DFT results

According to r2SCAN+rVV10, an F atom (bonded to C; one of 6 alike) of intact adsorbed hexafluorobutadiene on clean NiSi(010) surface (indexed in Pnma with b as the shortest axis) (coverage 0.89 per nm²) (remark: the thin slab distorts; the surface is metastable, as it has a lower form; at best metastable, as a reacted form is lower) has an interatomic distance between bonded F and C atoms of 1.38 angstrom and a z coordinate relative to the highest non-hydrogen atom of the slab without adsorbate of 2.0 angstrom.
At the r2SCAN+rVV10 level, an F atom (bonded to C, and to Si of the surface) of intact adsorbed CH3F on bare Si(100), with buckled dimers (p(2×2)) (coverage 0.85 per nm²) shows an interatomic distance between bonded F and C atoms of 1.46 angstrom, an interatomic distance of the F-Si bond (adsorbate to substrate) of 2.03 angstrom and a z coordinate relative to the highest non-hydrogen atom of the slab without adsorbate of 1.3 angstrom.
At the r2SCAN+rVV10 level, an F atom (bonded to C; one of 6 alike) of intact adsorbed hexafluoroacetylacetone (enol) on clean p(2×2)-reconstructed Si0.5Ge0.5(100) surface with asymmetric dimers (coverage 0.82 per nm²) (remark: one random arrangement of the alloy) shows an interatomic distance between bonded F and C atoms of 1.34 angstrom and a z coordinate relative to the highest non-hydrogen atom of the slab without adsorbate of 3.8 angstrom.
At the r²SCAN level, a complex of a F interstitial and a F interstitial in 4H-SiC [P63mc] (4H polytype, charge 0, C1 symmetry) shows a fluorine–carbon bond distance in the defect center of 1.571 angstrom, a mean F–Si bond length (2 bonds, defect F atom nearest to Si) of 1.845 angstrom and a total spin moment m_spin of 0 μB.
At the r2SCAN+rVV10 level, an F atom (in C2H2F3O2; bonded to C; one of 3 alike) of reacted CF3COOH (turned into C2H2F3O2 (with H from the slab, on Ru)) on 1 ML H(fcc)/Ru(0001) (coverage 0.99 per nm²) (remark: other products may be lower) shows an interatomic distance between bonded F and C atoms of 1.34 angstrom and a z coordinate relative to the highest non-hydrogen atom of the slab without adsorbate of 3.5 angstrom.
At the r2SCAN+rVV10 level, an F atom (in C5HF6O2; bonded to C; one of 6 alike) of reacted hexafluoroacetylacetone (enol) (split into C5HF6O2 (on Hf) and H (on O)) on amorphous HfO2 with 6.7 OH per nm² (coverage 0.84 per nm²) (remark: one small patch, and a learned potential made the glass; other products may be lower) shows an interatomic distance between bonded F and C atoms of 1.35 angstrom and a z coordinate relative to the highest non-hydrogen atom of the slab without adsorbate of 0.5 angstrom.
At the r2SCAN+rVV10 level, an F atom (bonded to C, and to Al of the surface) of intact adsorbed CH3F on non-crystalline Al2O3 carrying 7.2 OH per nm² of surface (coverage 0.90 per nm²) (remark: one small patch, and a learned potential made the glass; the surface is metastable, as it has a lower form) shows an interatomic distance between bonded F and C atoms of 1.44 angstrom, an interatomic distance of the F-Al bond (adsorbate to substrate) of 2.04 angstrom and a z coordinate relative to the highest non-hydrogen atom of the slab without adsorbate of -0.1 angstrom.
According to r2SCAN+rVV10, an F atom (bonded to C; one of 3 alike) of intact adsorbed CF3COOH on pristine Mo(110) (coverage 0.89 per nm²) has an interatomic distance between bonded F and C atoms of 1.34 angstrom and a z coordinate relative to the highest non-hydrogen atom of the slab without adsorbate of 3.6 angstrom.
According to r2SCAN+rVV10, an F atom (in C2F3O2; bonded to C; one of 3 alike) of reacted CF3COOH (split into C2F3O2 (on Si) and H (on O)) on dried amorphous SiO2, with strained, exposed Si and 1.4 free OH per nm² (coverage 0.69 per nm²) (remark: one small patch, and a learned potential made the glass; the surface is metastable, as it has a lower form; other products may be lower) has an interatomic distance between bonded F and C atoms of 1.34 angstrom and a z coordinate relative to the highest non-hydrogen atom of the slab without adsorbate of 3.2 angstrom.
According to r2SCAN+rVV10, an F atom (bonded to C; one of 2 alike) of intact adsorbed CF2 on bare (110) face of NiAl (coverage 1.08 per nm²) (remark: at best metastable, as a reacted form is lower) has an interatomic distance between bonded F and C atoms of 1.32 angstrom and a z coordinate relative to the highest non-hydrogen atom of the slab without adsorbate of 2.7 angstrom.
According to r2SCAN+rVV10, an F atom (bonded to C; one of 3 alike) of intact adsorbed CF3 on CoSi2(111) (bare, Si-Co-Si termination) (coverage 0.91 per nm²) (remark: at best metastable, as a reacted form is lower) has an interatomic distance between bonded F and C atoms of 1.35 angstrom and a z coordinate relative to the highest non-hydrogen atom of the slab without adsorbate of 2.4 angstrom.